First-principles data

HSE06+SOC predicts that AlP0.4375Sb0.5625/In0.8125Ga0.1875As on InP(001) has an electron barrier from the first layer into the second of -0.803 eV, a hole barrier from the first layer into the second of -0.143 eV, a calculated first layer's gap of 1.367 eV and a calculated second layer's gap of 0.421 eV.

r²SCAN with HSE06 band edges gives Ni2Ga3 on AlN(10-10) (remark: this method failed its lab check) an electron barrier of 2.84 eV and a hole barrier of 2.77 eV.

a dielectric-dependent hybrid+SOC gives the BaSn₀.₅Ti₀.₅O₃/LaScO₃ interface on BaSn₀.₅Ti₀.₅O₃(001) a hole barrier from the first layer into the second of -0.196 eV, a calculated first layer's gap of 4.799 eV and a calculated second layer's gap of 6.160 eV.

r²SCAN+rVV10 predicts that trigonal PtSe₂ (0001) on hexagonal Si₃N₄ (0001) has a shortest distance across of 2.50 Å and an interface dipole of -1.09 eV.

r²SCAN+rVV10 predicts that monoclinic Sc₂Si₂O₇ (110) on cubic C (111) has a shortest distance across of 1.44 Å.

r²SCAN+rVV10 gives a two-layer PtO₂ slab a work of separation of 0.422 J/m², a shear stiffness of 48.3 GPa/nm and a gap between the layers' outermost nuclei of 2.285 Å.

r²SCAN+rVV10 with HSE06 band edges gives the body-centered cubic Mo (100)/polar orthorhombic ZrO₂ (100) interface (remark: this method failed a lab check: a barrier's change between two metals on one substrate) an electron barrier of 1.49 eV and a hole barrier of 4.01 eV.

r²SCAN gives Zr on AlGaSb2(110) an interface energy of -0.53 J/m².

r²SCAN+rVV10 predicts that the interface between Cu (001) and baddeleyite-type HfO₂ (001) has a spacing of 1.66 Å.

HSE06+SOC gives the Al₀.₉₃₇₅Ga₀.₀₆₂₅As₀.₇₅P₀.₂₅/Al₀.₈₇₅Ga₀.₁₂₅As₀.₈₇₅P₀.₁₂₅ interface on GaAs(001) an electron barrier from the first layer into the second of 0.102 eV, a hole barrier from the first layer into the second of -0.075 eV, a calculated first layer's gap of 1.936 eV and a calculated second layer's gap of 1.964 eV.

r²SCAN+rVV10 with HSE06 band edges predicts that rhombohedral Sr₂NBr (0001) covered by triclinic In₄Sn₃O₁₂ (001) has a valence offset (film less substrate) of -2.55 eV and a conduction offset (film less substrate) of -2.65 eV.

r²SCAN with hybrid band edges gives amorphous NbTaO5 on 4H-SiC (remark: a learned potential made the glass; this method failed a lab check: barrier for electrons) an electron barrier of 0.054 eV.

r²SCAN predicts that crystalline Ni₃Ta on HfO₂, with 7 O/nm² at the interface (remark: a learned potential made the glass) has a work function of the parted electrode of 5.441 eV and a unrelaxed work of separation of 3.759 J/m².

r²SCAN predicts that substitutional Mg on Ge or Si sites at the Ge/Si(001) interface (1.69×10¹⁴ atoms/cm²) has an energy relative to the main interface site (in place of Ge, in the second atomic layer of Ge) of 0.00 eV and an energy relative to the main interface site (in place of Ge, in the interior of Ge) of -0.08 eV.

r²SCAN+rVV10 with HSE06 band edges predicts that tetragonal SnO₂ (100) covered by orthorhombic BaBr₂ (100) has a valence offset (film less substrate) of 1.48 eV and a conduction offset (film less substrate) of 3.82 eV.

r²SCAN+rVV10 gives amorphous SiO2 on Si(111), slab 2 of 3 (remark: not checked against measurements) an electronic permittivity of the film along the normal of 2.36.

r²SCAN with HSE06 band edges predicts that Ru2P on β-Ga2O3(001) (remark: this method failed its lab check) has an electron barrier of 1.14 eV and a hole barrier of 3.04 eV.

r²SCAN+rVV10 gives tetragonal Sr₂ZnN₂ (001) on cubic MgS (100) a work of separation of 0.98 J/m², a shortest distance across of 2.65 Å and an interface dipole of -2.68 eV.

a dielectric-dependent hybrid+SOC predicts that the Na₀.₅Ag₀.₅NbO₃/PbTiO₃ interface on SrTiO₃(001) has a hole barrier from the first layer into the second of -0.404 eV, a calculated first layer's gap of 2.487 eV and a calculated second layer's gap of 2.410 eV.

r²SCAN gives the InGaAs₂ (001)–ScRh interface an interface energy of 0.29 J/m².

r²SCAN gives Cr3Ga on InAs(110) an interface energy of 1.44 J/m².

r²SCAN+rVV10 gives Aea2 Si2CN4(100) on I-42m Cu2ZnSiTe4(110) a work of separation of 0.45 J/m², a shortest distance across of 1.92 Å and an interface dipole of 0.21 eV.

r²SCAN+rVV10 with HSE06 band edges predicts that the tetragonal NbP (001)/orthorhombic AlInN₂ (010) [wurtzite (10-10)] interface (remark: this method failed a lab check: a barrier's change between two metals on one substrate) has an electron barrier of 0.52 eV and a hole barrier of 2.00 eV.

r²SCAN+rVV10 predicts that tetragonal Ta₄N₅ (001) on cubic RuSi (100) has a shortest distance across of 2.19 Å and an interface dipole of -1.92 eV.